First-principles data

Q: What does DFT-LDA give for substitutional tellurium on the selenium site (site 4 of 7) in HfSn3SSe7 (space group P3m1, No. 156) (substituted fraction x = 1/21) (remark: doubtful: it includes the strain energy of another functional's geometry)?
A: The substitution energy E_sub is 0.56 eV.

Task: estimate the r2SCAN meta-GGA result for substitutional indium on the zinc site (site 1 of 2) in ZnTe (space group Pmmn, No. 59) (substituted fraction x = 1/12) (remark: doubtful: it includes the strain energy of another functional's geometry).
Answer: substitution energy E_sub 1.14 eV

Task: estimate the r2SCAN meta-GGA result for Lu substituting for Y (next to 3 S, 1 Se and 2 Si) in Y4SiSeS2 (space group P2/m) (1 in 16).
Answer: substitution energy E_sub 0.32 eV

Task: estimate the GGA-PBEsol result for substitutional cadmium on the silver site (site 3 of 4) in Pd3Ag7 (space group P-1, No. 2) (substituted fraction x = 1/21).
Answer: substitution energy E_sub -0.65 eV

Task: estimate the GGA-PBEsol result for substitutional germanium on the gallium site in MgIr4Zn2Ga (space group P4/mmm, No. 123) (substituted fraction x = 1/4).
Answer: substitution energy E_sub -0.19 eV

Q: What does MACE-MPA-0 (machine-learned potential) give for substitutional silicon on the arsenic site in Ba2Ag2AsSb (space group P-6m2, No. 187) (substituted fraction x = 1/4)?
A: The substitution energy E_sub is 1.55 eV.

Q: What does HSE06 hybrid DFT give for substitutional chlorine on the sulfur site in WSTe (space group F-43m, No. 216) (substituted fraction x = 1/16) (remark: doubtful: the cells may differ in a second way, such as a distortion that only some of them made, so their differences needn't come from the stated change)?
A: The substitution energy E_sub is 0.21 eV.

Q: What does GAM give for substitutional tin on the aluminum site (next to 6 Ni) in Pt2Ni2Cu2Al9 (space group P-3m1, No. 164) (substituted fraction x = 1/27)?
A: The substitution energy E_sub is 0.35 eV.

Q: What does r2SCAN meta-GGA give for substitutional cobalt on the ruthenium site in RuIr2Cu2Al4 (space group C2, No. 5) (substituted fraction x = 1/4)?
A: The substitution energy E_sub is -0.41 eV.

Task: estimate the GGA-PBEsol result for substitutional silver on the rhodium site in RhSn2 (space group I4/mcm, No. 140) (substituted fraction x = 1/8) (remark: doubtful).
Answer: substitution energy E_sub 1.43 eV

Q: What does DFT-LDA give for substitutional nitrogen on the carbon site (site 1 of 4) in ordered Si3.5Ge1.5C2 (space group P1, No. 1) (substituted fraction x = 1/8) (remark: doubtful: it includes the strain energy of another functional's geometry)?
A: The substitution energy E_sub is -1.28 eV.

Task: estimate the SOGGA result for substitutional aluminum on the boron site in orthorhombic WB (substituted fraction x = 1/14).
Answer: substitution energy E_sub 3.19 eV

Task: estimate the r²SCAN+SOC result for substitutional palladium on the platinum site (12-fold site) in SrPt3P (space group C2/m, No. 12) (substituted fraction x = 1/18) (remark: doubtful: it includes the strain energy of another functional's geometry).
Answer: substitution energy E_sub -0.06 eV

Task: estimate the r2SCAN meta-GGA result for substitutional gallium on the antimony site in Hf2Ti2BiSb (space group I4mm, No. 107) (substituted fraction x = 1/5).
Answer: substitution energy E_sub 0.10 eV

Q: What does HSE06 hybrid DFT give for substitutional zirconium on the niobium site (site 4 of 4) in MgNb4O10 (space group P1, No. 1) (substituted fraction x = 1/8) (remark: doubtful: it includes the strain energy of another functional's geometry)?
A: The substitution energy E_sub is -1.98 eV.

Task: estimate the HSE06 hybrid DFT result for substitutional cadmium on the vanadium site in CaV2O6 (space group C2/m, No. 12) (substituted fraction x = 1/6) (remark: doubtful: it includes the strain energy of another functional's geometry).
Answer: substitution energy E_sub 11.85 eV

Q: What does r²SCAN+D3(BJ) give for substitutional arsenic on the nitrogen site (site 1 of 3) in Hf2Zr4CN5 (space group Pmmm, No. 47) (substituted fraction x = 1/20)?
A: The substitution energy E_sub is 4.78 eV.

Task: estimate the MACE-MPA-0+D3(BJ) (machine-learned potential) result for substitutional lead on the aluminum site in Zn2AlNO2 (space group Cmc21, No. 36) (substituted fraction x = 1/6).
Answer: substitution energy E_sub 5.85 eV

Q: What does GGA-PBEsol give for P substituting for Se in MgZnSeTe (space group R3m) (1 in 16)?
A: The substitution energy E_sub is 2.34 eV.

Task: estimate the OFR2 result for substitutional zirconium on the hafnium site (site 1 of 2) in Hf4C2AsTe (space group P-6m2, No. 187) (substituted fraction x = 1/16) (remark: doubtful: it includes the strain energy of another functional's geometry).
Answer: substitution energy E_sub -0.17 eV

Q: What does DFT-LDA give for substitutional tantalum on the ruthenium site in Ru2B3 (space group P63/mmc, No. 194) (substituted fraction x = 1/16) (remark: doubtful: it includes the strain energy of another functional's geometry)?
A: The substitution energy E_sub is 0.38 eV.

Task: estimate the r2SCAN meta-GGA result for substitutional zirconium on the titanium site in perovskite Ti3AlC (substituted fraction x = 1/24).
Answer: substitution energy E_sub 0.43 eV

Q: What does BEEF-vdW give for substitutional hafnium on the titanium site in Ti2Mo (space group I4/mmm, No. 139) (substituted fraction x = 1/18)?
A: The substitution energy E_sub is 0.13 eV.

Task: estimate the SOGGA result for substitutional bromine on the tellurium site in Y5Ni2Te (space group Fmmm, No. 69) (substituted fraction x = 1/4).
Answer: substitution energy E_sub 0.86 eV

Q: What does PET-OMAD-S (machine-learned potential) give for Li substituting for Ag (site 1 of 3) in Ba2Ag4Zn3Ga (space group C222) (1 in 12) (remark: doubtful)?
A: The substitution energy E_sub is 0.10 eV.

Q: What does r2SCAN meta-GGA give for substitutional antimony on the tellurium site in Ra2TeF2 (space group I4/mmm, No. 139) (substituted fraction x = 1/5) (remark: doubtful: the cell's symmetry or starting geometry may have kept it from a lower structure)?
A: The substitution energy E_sub is 2.62 eV.

Task: estimate the BEEF-vdW result for substitutional palladium on the platinum site in ScPtGe (space group Pnma, No. 62) (substituted fraction x = 1/8) (remark: doubtful: it includes the strain energy of another functional's geometry).
Answer: substitution energy E_sub 0.45 eV

Task: estimate the PET-OMat-S (machine-learned potential) result for substitutional indium on the magnesium site in Mg3RhPd2Ga3 (space group P-62m, No. 189) (substituted fraction x = 1/9).
Answer: substitution energy E_sub 0.51 eV

Q: What does vdW-DF2 give for substitutional lead on the calcium site in CaCu3Se3 (space group R-3, No. 148) (substituted fraction x = 1/4) (remark: doubtful: it includes the strain energy of another functional's geometry)?
A: The substitution energy E_sub is 3.32 eV.

Task: estimate the r2SCAN meta-GGA result for substitutional cesium on the barium site in BaCu2O2 (space group I41/amd, No. 141) (substituted fraction x = 1/6).
Answer: substitution energy E_sub 2.95 eV

Q: What does r2SCAN meta-GGA give for substitutional selenium on the arsenic site (next to 4 Al) in Ga3Al2As3Sb2 (space group C2, No. 5) (substituted fraction x = 1/9) (remark: doubtful)?
A: The substitution energy E_sub is 0.49 eV.

Task: estimate the r²SCAN+D3(BJ) result for substitutional aluminum on the gallium site (site 5 of 6) in InGa6P2As5 (space group Imm2, No. 44) (substituted fraction x = 1/12).
Answer: substitution energy E_sub -0.35 eV